{"formula": "HfTi3V8N4", "sg": "I4mm", "xc": "PET-OMat-S (machine-learned potential)", "incompressibility [GPa]": 197}
{"formula": "C4H10F4GeS2", "sg": "P21/c", "xc": "GW (G₀W₀@r²SCAN)", "computed direct gap E_g,dir [eV]": 7.784}
{"formula": "Mo3Ag", "sg": "Pm-3n", "xc": "HSE06", "remark": "doubtful: it includes the strain energy of another functional's geometry", "ΔH_f [eV per atom]": 0.5}
{"formula": "LaAuZnBi2", "sg": "P3m1", "xc": "PET-OMat-S (machine-learned potential)", "polycrystalline shear modulus in the Voigt-Reuss-Hill approximation [GPa]": 16.89, "Hill-averaged Young's modulus [GPa]": 44.57, "elastic stiffness c11 [GPa]": 74.02, "elastic stiffness c12 [GPa]": 31.99, "elastic stiffness c13 [GPa]": 28.46, "elastic stiffness c33 [GPa]": 51.15}
{"formula": "Ni4In3Sn3", "sg": "P2/c", "xc": "PET-OMat-S (machine-learned potential)", "atomic volume [Å³ per atom]": 19}
{"formula": "C3I3N3", "sg": "R-3c", "case": "at 3 GPa", "xc": "r²SCAN+D3(BJ)", "electron effective mass m* [mₑ]": 0.92}
{"formula": "Nb5W4Co", "sg": "P4/mmm", "case": "+3% biaxial strain in the (100) plane", "xc": "PBEsol", "remark": "not the ground state; doubtful", "electronic DOS in a window of about ±0.2 eV centered on the Fermi energy [states/eV per atom]": 0.778, "total energy per atom referenced to zero strain [meV atom⁻¹]": 33.52, "mean in-plane stress σ_∥ (positive = tensile) [GPa]": 10.65}
{"formula": "Hg3S2Se", "sg": "P63mc", "xc": "r2SCAN", "ρ_calc [g/cm³]": 7.544, "cell parameter a [angstrom]": 4.256}